Simulation summary

compound & space group & system & method & remark & result & measured \\
\hline
hafnium indium boride Hf$_3$InB & Pm$\bar{3}$m, No. 221 & - & r2SCAN & doubtful: two programs disagree under PBEsol & λ$_{ep}$ 0.415 & - \\
barium palladium phosphide Ba$_2$Pd$_3$P & Pmm2, No. 25 & - & r2SCAN & - & λ$_{ep}$ 0.694; 300 K electron mean free path 3.015 nm & - \\
Heusler Cu$_2$InY & - & - & r2SCAN & doubtful: two programs disagree under PBEsol & λ$_{ep}$ 0.358 & - \\
intermetallic LaZnAl & Imma, No. 74 & - & r2SCAN & - & λ$_{ep}$ 0.595; 300 K electron mean free path 4.854 nm & - \\
white tin (Sn) & - & under uniaxial strain of +3% in the [110] direction, other dimensions fixed & PBEsol & - & λ$_{ep}$ 0.865; 300 K electron mean free path 7.835 nm & unstrained Sn (I41/amd): electron–phonon coupling constant = 0.72 (tunnelling) \\
intermetallic MgPt$_6$Pd & Fm$\bar{3}$m, No. 225 & - & r2SCAN & - & λ$_{ep}$ 0.405; 300 K electron mean free path 8.525 nm & - \\
intermetallic BaCa$_2$Mg & Fm$\bar{3}$m, No. 225 & - & r2SCAN & doubtful: two programs disagree under PBEsol & λ$_{ep}$ 0.217 & - \\
CGeTi$_2$ MAX phase & - & +1% (10$\bar{1}$0) biaxial strain & PBEsol & - & λ$_{ep}$ 0.314; 300 K electron mean free path 8.388 nm & - \\
fcc Al & - & applied [001]–[110] shear of +1.12% & PBEsol & - & λ$_{ep}$ 0.416; 300 K electron mean free path 22.53 nm & unstrained Al (Fm-3m): electron–phonon coupling constant = 0.4 (approximate) \\
Ti2Rh6B & Fm-3m & - & r2SCAN & - & λ$_{ep}$ 0.313; 300 K electron mean free path 7.135 nm & - \\
intermetallic Zr$_4$Mo & C2/m, No. 12 & constrained to the Ta$_4$Mo lattice & r2SCAN & - & λ$_{ep}$ 1.508; 300 K electron mean free path 1.712 nm & - \\
beta-Ti3Au & Pm-3n & - & PBEsol & - & λ$_{ep}$ 0.382; 300 K electron mean free path 3.865 nm & - \\
magnesium indium nitride Mg$_6$In$_2$N & Fm$\bar{3}$m, No. 225 & - & r2SCAN & - & λ$_{ep}$ 0.413; 300 K electron mean free path 9.568 nm & - \\
intermetallic La$_2$In$_3$Sn & Cm, No. 8 & - & r2SCAN & - & λ$_{ep}$ 0.634; 300 K electron mean free path 4.599 nm & - \\
BaIn2 & Imma & - & r2SCAN & doubtful & λ$_{ep}$ 0.180; 300 K electron mean free path 14.72 nm & - \\
intermetallic WPtRh & I4mm, No. 107 & - & PBEsol & doubtful & λ$_{ep}$ 0.449 & - \\
ordered Hf$_{0.25}$Ti$_{0.75}$N & Pmm2, No. 25 & - & r2SCAN & - & λ$_{ep}$ 0.481; 300 K electron mean free path 5.889 nm & - \\
iridium cobalt silicide IrCoSi$_2$ & Pmn2$_1$, No. 31 & - & PBEsol & doubtful & λ$_{ep}$ 0.438; 300 K electron mean free path 3.004 nm & - \\
intermetallic CuAl$_7$ & C2/m, No. 12 & - & PBEsol & - & λ$_{ep}$ 0.452; 300 K electron mean free path 13.18 nm & - \\
intermetallic Ti$_2$MoAl$_2$ & C2/m, No. 12 & - & r2SCAN & - & λ$_{ep}$ 0.454; 300 K electron mean free path 3.731 nm & - \\
intermetallic PtRu$_3$ & Pm$\bar{3}$m, No. 221 & - & r2SCAN & - & λ$_{ep}$ 0.628; 300 K electron mean free path 5.031 nm & - \\
GeMoSi$_3$W & Cm, No. 8 & - & r2SCAN & - & λ$_{ep}$ 0.090; 300 K electron mean free path 39.44 nm & - \\
intermetallic ZrNbV$_4$ & F$\bar{4}$3m, No. 216 & - & PBEsol & doubtful & λ$_{ep}$ 1.125; 300 K electron mean free path 1.005 nm & - \\
intermetallic IrRu$_3$ & Cmmm, No. 65 & - & PBEsol & - & λ$_{ep}$ 0.591; 300 K electron mean free path 6.500 nm & - \\